CaMgY2, (110) film, slab thickness of about 8 Å, surface indexed in the ordered cell; DFT-PBEsol; density of states N(E) averaged over approximately EF ± 0.2 eV: 1.534 states/eV per atom
Pt2Ag3, (110) film, ~9 Å slab cut parallel to {210} of the cubic parent structure, with Cu occupying the outermost Ag sites; DFT-PBEsol; density of states N(E) averaged over approximately EF ± 0.2 eV: 0.618 states/eV per atom
VRu3, (111) film, about 9 Å thick, with iridium in place of the outermost ruthenium; DFT-PBEsol (remark: doubtful); density of states N(E) averaged over approximately EF ± 0.2 eV: 1.065 states/eV per atom
FeCoNi4 (space group Pmm2, #25); DFT-HSE06; density of states N(E) averaged over approximately EF ± 0.2 eV: 0.381 states/eV per atom; DOS spin polarization near EF: -44.92 %; maximum spin magnetic moment on a single atom: 3.293 μB
Sc3NiCu2 (space group Cmmm), (010) surface, 13.4 Å film; r2SCAN+rVV10; density of states N(E) averaged over approximately EF ± 0.2 eV: 0.769 states/eV per atom
CaPtSi (space group Pnma, #62), (010) face, 6.5 Å thick film; r2SCAN+SOC; density of states N(E) averaged over approximately EF ± 0.2 eV: 0.431 states/eV per atom
TiW2NbO8, (010) film, ca. 10 Å thick, in the ordered crystal's own setting, outermost O sites occupied by S; DFT-r2SCAN; density of states N(E) averaged over approximately EF ± 0.2 eV: 0.475 states/eV per atom
Hf2TaTe6 (space group C2/m, #12), sheet, number of layers: 1; DFT (LDA); density of states N(E) averaged over approximately EF ± 0.2 eV: 0.455 states/eV per atom
HfRhPtIn, (100) film, about 8 Å thick; DFT-PBEsol; density of states N(E) averaged over approximately EF ± 0.2 eV: 0.617 states/eV per atom
ScGe2 (space group Cmcm), (100) surface, 5.8 Å film; DFT-r2SCAN; density of states N(E) averaged over approximately EF ± 0.2 eV: 0.767 states/eV per atom
Sr2Ca2In2N (space group I41/amd, #141), (110) face, 5.5 Å thick film; DFT-HSE06; density of states N(E) averaged over approximately EF ± 0.2 eV: 0.664 states/eV per atom
Ti6AuGa5 (space group Immm, #71), (001) face, 5.9 Å thick film; DFT-HSE06; density of states N(E) averaged over approximately EF ± 0.2 eV: 0.523 states/eV per atom
CaZr4Zn5 (space group P4/mmm, #123), (101) face, 9.9 Å thick film; DFT-PBEsol; density of states N(E) averaged over approximately EF ± 0.2 eV: 0.968 states/eV per atom
MnAu2Ga (space group Fm-3m, #225); WC; density of states N(E) averaged over approximately EF ± 0.2 eV: 0.396 states/eV per atom; average Fermi velocity: 7.984 10⁵ m/s; DOS spin polarization near EF: -22.07 %; maximum spin magnetic moment on a single atom: 3.977 μB
TiNb2C2 (space group C2/c, #15), (110) face, 13.3 Å thick film; DFT-PBEsol; density of states N(E) averaged over approximately EF ± 0.2 eV: 0.538 states/eV per atom
Ru2CuAl3 (space group Cmmm, #65), (010) face, 6.2 Å thick film; BEEF-vdW; density of states N(E) averaged over approximately EF ± 0.2 eV: 0.453 states/eV per atom
RuRh (space group P-3m1), (10-11) surface, 9.0 Å film; DFT-HSE06; density of states N(E) averaged over approximately EF ± 0.2 eV: 0.909 states/eV per atom
MgYAl (space group P63/mmc), (10-10) surface, 13.1 Å film; DFT-r2SCAN; density of states N(E) averaged over approximately EF ± 0.2 eV: 0.767 states/eV per atom
Hf6GaBi2 (space group P-62m, #189), (10-10) face, 6.6 Å thick film; DFT (LDA); density of states N(E) averaged over approximately EF ± 0.2 eV: 1.117 states/eV per atom
Pt2Cu3 (space group P42/m, #84); LDA (VWN); density of states N(E) averaged over approximately EF ± 0.2 eV: 0.575 states/eV per atom
Ca4Mg (space group P-421c); DFT-PBEsol; density of states N(E) averaged over approximately EF ± 0.2 eV: 1.254 states/eV per atom; G_VRH: 6.99 GPa; polycrystalline Young's modulus (Hill): 18.67 GPa; elastic modulus C11: 31.50 GPa; elastic modulus C12: 14.05 GPa; elastic modulus C13: 13.20 GPa
MgPd2Cu, (110) film, about 11 Å thick, with Mn for the outermost Cu; DFT-PBEsol; density of states N(E) averaged over approximately EF ± 0.2 eV: 0.357 states/eV per atom; maximum spin magnetic moment on a single atom: 4.076 μB
HfTiSe2Te2 (space group Cm, #8), sheet, number of layers: 1; HSE06+D3(BJ); density of states N(E) averaged over approximately EF ± 0.2 eV: 0.135 states/eV per atom
Hf2ZrN2 (space group R3m), (11-20) surface, 6.4 Å film; vdW-DF-cx; density of states N(E) averaged over approximately EF ± 0.2 eV: 0.782 states/eV per atom
Ta5VMo4 (space group P4/mmm, #123), (110) face, 9.0 Å thick film; DFT-PBEsol; density of states N(E) averaged over approximately EF ± 0.2 eV: 0.948 states/eV per atom
beta-Cr2N (space group P-31m), (10-10) surface, 4.1 Å film; DFT (LDA); density of states N(E) averaged over approximately EF ± 0.2 eV: 1.293 states/eV per atom
LaZn2GaGe (space group Imm2), (010) surface, 8.6 Å film; EV93 (remark: doubtful); density of states N(E) averaged over approximately EF ± 0.2 eV: 0.501 states/eV per atom
Ti3RuZn2 (space group P4/mmm, #123); HISS; density of states N(E) averaged over approximately EF ± 0.2 eV: 0.252 states/eV per atom
TiFePt2, (100) film, thickness ≈ 8 Å, indexed as {110} in the underlying tetragonal cell, Ni substituted for the outermost Fe; DFT-PBEsol (remark: doubtful); density of states N(E) averaged over approximately EF ± 0.2 eV: 0.950 states/eV per atom; DOS spin polarization near EF: -37.68 %; maximum spin magnetic moment on a single atom: 2.355 μB
Sc2TiRu3Si3 (space group Amm2, #38), (010) face, 11.6 Å thick film; r2SCAN+rVV10; density of states N(E) averaged over approximately EF ± 0.2 eV: 0.556 states/eV per atom
Pd2Te3 (space group R-3m, #166), (11-20) face, 8.1 Å thick film; DFT-r2SCAN; density of states N(E) averaged over approximately EF ± 0.2 eV: 0.468 states/eV per atom
V2Fe (space group P-3m1, #164), (11-20) face, 8.1 Å thick film; r2SCAN+rVV10; density of states N(E) averaged over approximately EF ± 0.2 eV: 0.941 states/eV per atom